Computed values

MgLa2O4 [I4/mmm] by r²SCAN → hole mass (harmonic mean over directions) 2.067 m_e
K2SeBr6 [#225] by DFT-LDA (remark: doubtful) → hole mass (harmonic mean over directions) 0.827 m_e
MgZnIn4O8 [F-43m] by GGA-PBEsol (remark: doubtful) → hole mass (harmonic mean over directions) 1.587 m_e
HfGeSi2O8 [P3m1], at 4.5 GPa by r²SCAN → hole mass (harmonic mean over directions) 1.711 m_e
Y2AsPO8 [#122] by LDA+U (remark: doubtful) → hole mass (harmonic mean over directions) 3.247 m_e
TaNbO5 [Pm], +2% biaxial strain in the (010) plane, other dimensions held by DFT-LDA (remark: doubtful) → hole mass (harmonic mean over directions) 2.085 m_e
B6AlSb7 [Cm], +1.2% uniaxial strain along [100] by GGA-PBE (remark: doubtful: the gap is so narrow that the bands may be inverted) → hole mass (harmonic mean over directions) 0.213 m_e
Bi2InSbTe6, sheet by r²SCAN (remark: doubtful) → hole mass (harmonic mean over directions) 0.356 m_e
InSe, sheet by GGA-PBE → hole mass (harmonic mean over directions) 3.441 m_e
β-Sb2O3, (001)-plane biaxial strain: +4.5%, cell clamped out of plane by GGA-PBEsol → hole mass (harmonic mean over directions) 1.127 m_e, mean in-plane stress, positive in tension 2.652 GPa
gallium aluminum phosphide GaAlP2 [#8], uniaxial strain ∥ [010]: +2.4%, transverse dimensions constant by PBEsol+D3 → hole mass (harmonic mean over directions) 0.347 m_e
half-Heusler ScNiSb [#216] by mBJ (remark: doubtful: the gap is so narrow that the bands may be inverted) → hole mass (harmonic mean over directions) 0.335 m_e